Calculated properties

AgCu3O2 in R-3m; r2SCAN+D3(BJ); theoretical band gap 0.93 eV
IrCu<sub>3</sub> in Cmmm, no. 65, lattice fixed to that of NiCu<sub>3</sub>; GGA-PBEsol; density of states within about 0.2 eV of the Fermi level 0.511 states/eV per atom; mean Fermi velocity 5.334 10⁵ m/s
VFe<sub>2</sub>Co in P4/mmm, no. 123, [100] axis strained uniaxially by +1.5%; LDA (remark: doubtful); net magnetic moment 1.08 μB/atom
Bi<sub>4</sub>PO<sub>4</sub>Cl in C2/m, no. 12, -2% equibiaxial strain in (001); GGA-PBE; energy relative to the unstrained cell 6.651 meV/atom; mean in-plane stress, positive in tension -2.622 GPa